First-principles data

clean C54 TiSi2(001) surface, surface Ti atom (bonded to 8 Si, and to I of the adsorbate; level with the adsorbate-free surface's top heavy atom; one of 4 alike) beside reacted SiI4 (split into Si (on Si and Ti) and 4 × I (on Ti)), surface concentration Γ = 0.64 nm⁻² by r2SCAN ΔSCF on r2SCAN+rVV10 geometries (remark: its lab check passed, but had no case like this; the thin slab distorts; the surface is metastable, as it has a lower form; other products may be lower) -> core-level Ti 2p3/2 binding-energy shift (relative to the substrate's own line) 0.70 eV, initial-state part of the Ti 2p3/2 shift (relative to the substrate's own line) 0.90 eV, final-state (screening) part of the Ti 2p3/2 shift (relative to the substrate's own line) -0.20 eV
sigma-5 (310)[001] symmetric tilt grain boundary in fcc Al with Zn impurity, 1 solute atom per 1.01 nm² by RPBE (remark: only its sign in r2SCAN was checked against measurements) -> Rice-Wang change in the work of separation per solute atom (negative if embrittling) (solute at its most stable site on either fracture surface) -0.23 eV